According to PBEsol, Si: the Si(001) surface with 1 F, 1 Ge and 1 H added, and 1 Si removed, structure f3c010 has a total energy change from the initial state of -3.48 eV.

At the r2SCAN meta-GGA level, SiO2: α-quartz with 2 C, 1 N and 1 H added, and 2 Si removed, structure ff522c shows a total energy change from the initial state of -0.52 eV.

At the r2SCAN meta-GGA level, Ru: the Ru(0001) surface with 1 C, 2 N and 2 H added, structure 5b8991 shows a total energy change from the initial state of -4.13 eV.

According to PBEsol, GaN: GaN with 2 N and 2 H added, in charge state +2, structure cbc3b8 has a total energy change from the initial state of 0.79 eV.

According to PBEsol, MoS2: monolayer MoS2 with 3 O added, structure 8b0dd1 has a total energy change from the initial state of -1.82 eV.

At the PBEsol level, HfO2: the (−111) surface of monoclinic HfO2 with 1 O and 4 H added, structure fc79c0 shows a total energy change from the initial state of -2.42 eV.

According to r2SCAN meta-GGA, Cu: the Cu(111) surface with 1 Cu, 2 O and 1 S added, structure 17988b has a total energy change from the initial state of -1.49 eV.

According to PBEsol, SiC: 4H-SiC with 3 C added, in charge state +1, structure 603c70 has a total energy change from the initial state of -5.03 eV.

According to PBEsol, AlN: AlN with 1 Ge, 1 O and 1 H added, and 1 Al and 2 N removed, structure 2397bd has a total energy change from the initial state of -2.73 eV.

At the PBEsol level, Al2O3: α-Al2O3 with 1 Ga and 1 O added, and 1 Al removed, structure 2d5755 shows a total energy change from the initial state of -0.20 eV.